DFT results

Task: estimate the r2SCAN meta-GGA result for LaMg4In2 (#136).
Answer: DOS at the Fermi level 0.56 per eV per atom